Calculated properties

Crystal	Case	Theory	Remark	Result
surface step [Al(C2H5)(acac)]_ads → [Al(C2H5)]_ads + [acac]_ads on the Al/Rh-terminated (110) facet of RhAl	acac: acetylacetonate	harmonic transition-state theory on r2SCAN+rVV10//rev-vdW-DF2	the same calculation in rev-vdW-DF2 missed its lab check on barriers; the surface itself rearranges; DFT didn't follow the whole path	log10 k_f(200 °C) in s⁻¹ -1.6; log10 k_f(300 °C) in s⁻¹ 1.0; log10 k_f(400 °C) in s⁻¹ 2.9; 300 °C reverse rate constant per site at unit coverages, log10(k/s⁻¹) 7.9
the reaction TaBr5* → TaBr4* + Br* on Al-terminated Al3Ta(110)	-	harmonic transition-state theory on RPBE//rev-vdW-DF2	the program warned about an electronic state	log10 k_f(200 °C) in s⁻¹ 10.3; log10 k_f(300 °C) in s⁻¹ 10.6; log10 k_f(400 °C) in s⁻¹ 10.9; 300 °C reverse rate constant per site at unit coverages, log10(k/s⁻¹) -0.1; log10 of the reaction probability per incident gas molecule at 300 °C -0.1
reaction NiCp(NO)* → Ni(cyclo[CCHCHCHCH])(NO)* + H* on Ni(111)	-	harmonic transition-state theory on RPBE//rev-vdW-DF2	-	log10 k_f(200 °C) in s⁻¹ 2.7; log10 k_f(300 °C) in s⁻¹ 4.4; log10 k_f(400 °C) in s⁻¹ 5.7; log10 of the reaction probability per incident gas molecule at 300 °C -8.2
*SiH3OH → *SiH2OH + *H over Mo(111)	-	harmonic transition-state theory on optB88-vdW//rev-vdW-DF2	the same calculation in rev-vdW-DF2 missed its lab check on barriers; it probably has a faster way to split	log10 k_f(200 °C) in s⁻¹ 12.9; log10 k_f(300 °C) in s⁻¹ 12.9; log10 k_f(400 °C) in s⁻¹ 12.9; 300 °C reverse rate constant per site at unit coverages, log10(k/s⁻¹) 1.9; log10 of the reaction probability per incident gas molecule at 300 °C 0.0
the reaction Al(CH3)2* + TiCl4* → Al(CH3)2Cl* + TiCl3* on Al-terminated γ-TiAl(110)	-	harmonic transition-state theory on r2SCAN+rVV10//rev-vdW-DF2	the same calculation in rev-vdW-DF2 missed its lab check on barriers; the energy of spin polarization is rev-vdW-DF2's; only an estimate, as no saddle converged; the slab's lower magnetic state isn't used	log10 of the forward rate constant in s⁻¹ at 200 °C, per site at unit coverages 8.2; log10 of the forward rate constant in s⁻¹ at 300 °C, per site at unit coverages 8.9; log10 of the forward rate constant in s⁻¹ at 400 °C, per site at unit coverages 9.4; 300 °C reverse rate constant per site at unit coverages, log10(k/s⁻¹) 9.7
reaction H2* + F* → HF* + H* on Si/Ti-terminated C54-TiSi2(131) (axes a < b < c)	-	harmonic transition-state theory on optB88-vdW//rev-vdW-DF2	the same calculation in rev-vdW-DF2 missed its lab check on barriers	log10 of the forward rate constant in s⁻¹ at 200 °C, per site at unit coverages -5.2; log10 of the forward rate constant in s⁻¹ at 300 °C, per site at unit coverages -2.2; log10 of the forward rate constant in s⁻¹ at 400 °C, per site at unit coverages -0.2; 300 °C reverse rate constant per site at unit coverages, log10(k/s⁻¹) 11.3
the reaction cyclo[CCCH2CH2CH(O)CH]* → CCH2CH2CH(O)CHC* on W(110)	-	harmonic transition-state theory on optB88-vdW//rev-vdW-DF2	the same calculation in rev-vdW-DF2 missed its lab check on barriers	log10 k_f(200 °C) in s⁻¹ 4.9; log10 k_f(300 °C) in s⁻¹ 6.4; log10 k_f(400 °C) in s⁻¹ 7.4; log10(k_−1/s⁻¹), reverse step, T = 300 °C 2.9
dissociation of adsorbed SiFI3 into SiFI2* and I* on Si-terminated t-WSi2(112) (tetragonal)	-	harmonic transition-state theory on optB88-vdW//rev-vdW-DF2	the same calculation in rev-vdW-DF2 missed its lab check on barriers; the saddle is mainly another motion than the bond's breaking	log10 k_f(200 °C) in s⁻¹ 10.0; log10 k_f(300 °C) in s⁻¹ 10.4; log10 k_f(400 °C) in s⁻¹ 10.7; log10 of the reaction probability per incident gas molecule at 300 °C -0.2
*HCO → *CO + *H on the Ni/Si-terminated NiSi(111) facet	-	harmonic transition-state theory on optB88-vdW//rev-vdW-DF2	the same calculation in rev-vdW-DF2 missed its lab check on barriers; a much lower path may exist	log10 k_f(200 °C) in s⁻¹ -0.2; log10 k_f(300 °C) in s⁻¹ 2.4; log10 k_f(400 °C) in s⁻¹ 4.2; 300 °C reverse rate constant per site at unit coverages, log10(k/s⁻¹) 4.6
cyclo[C(CCH)CCHCHCH]* + O* → cyclo[C(CCH)CCCHCH]* + OH* on Ir(211)	-	harmonic transition-state theory on optB88-vdW//rev-vdW-DF2	the same calculation in rev-vdW-DF2 missed its lab check on barriers; the barrier may be too low, as DFT didn't follow the whole path	log10 of the forward rate constant in s⁻¹ at 200 °C, per site at unit coverages -7.0; log10 of the forward rate constant in s⁻¹ at 300 °C, per site at unit coverages -3.6; log10 of the forward rate constant in s⁻¹ at 400 °C, per site at unit coverages -1.1; 300 °C reverse rate constant per site at unit coverages, log10(k/s⁻¹) 0.5
the reaction Ta(NH2)F3* → Ta(NH2)F2* + F* on N-terminated ε-TaN(10-11)	-	harmonic transition-state theory on r2SCAN+rVV10//rev-vdW-DF2	the same calculation in rev-vdW-DF2 missed its lab check on barriers	log10 k_f(200 °C) in s⁻¹ 5.2; log10 k_f(300 °C) in s⁻¹ 6.7; log10 k_f(400 °C) in s⁻¹ 7.7; 300 °C reverse rate constant per site at unit coverages, log10(k/s⁻¹) 1.5
the reaction Hacac* → acac* + H* on Rh(111)	Hacac: acetylacetone (enol), acac: acetylacetonate	harmonic transition-state theory on RPBE//rev-vdW-DF2	the reactant is unbound in this method, so this means little	log10 k_f(200 °C) in s⁻¹ 5.8; log10 k_f(300 °C) in s⁻¹ 7.1; log10 k_f(400 °C) in s⁻¹ 8.0
surface decomposition of SiBrCH3* to SiCH3* + Br* on the Si termination of NbSi2(10-12)	-	harmonic transition-state theory on RPBE//rev-vdW-DF2	the saddle has no imaginary mode on a rigid slab; the surface itself rearranges	log10 k_f(200 °C) in s⁻¹ 10.0; log10 k_f(300 °C) in s⁻¹ 10.4; log10 k_f(400 °C) in s⁻¹ 10.7; 300 °C reverse rate constant per site at unit coverages, log10(k/s⁻¹) 3.2
reaction MoI4* + SiH3* → MoI3* + SiH3I* on Si-terminated hexagonal MoSi2(10-11)	-	harmonic transition-state theory on r2SCAN+rVV10//rev-vdW-DF2	the same calculation in rev-vdW-DF2 missed its lab check on barriers; the surface itself rearranges; close to its periodic image, so may depend on the cell's size; only an estimate, as no saddle converged; further bonds break past the saddle	log10 of the forward rate constant in s⁻¹ at 200 °C, per site at unit coverages -3.5; log10 of the forward rate constant in s⁻¹ at 300 °C, per site at unit coverages -0.6; log10 of the forward rate constant in s⁻¹ at 400 °C, per site at unit coverages 1.4; 300 °C reverse rate constant per site at unit coverages, log10(k/s⁻¹) 5.0
the reaction cyclo[CH(CH2CH3)CH2CH2CH2CH2]* → cyclo[C(CH2CH3)CH2CH2CH2CH2]* + H* on Co(0001)	-	harmonic transition-state theory on r2SCAN+rVV10//rev-vdW-DF2	the same calculation in rev-vdW-DF2 missed its lab check on barriers	log10 k_f(200 °C) in s⁻¹ 1.2; log10 k_f(300 °C) in s⁻¹ 3.1; log10 k_f(400 °C) in s⁻¹ 4.4; 300 °C reverse rate constant per site at unit coverages, log10(k/s⁻¹) 8.1; log10 of the reaction probability per incident gas molecule at 300 °C -6.2
*COH → *CO + *H over Ru(10-11)	-	harmonic transition-state theory on optB88-vdW//rev-vdW-DF2	the same calculation in rev-vdW-DF2 missed its lab check on barriers	log10 k_f(200 °C) in s⁻¹ 4.2; log10 k_f(300 °C) in s⁻¹ 5.8; log10 k_f(400 °C) in s⁻¹ 6.9; 300 °C reverse rate constant per site at unit coverages, log10(k/s⁻¹) -0.5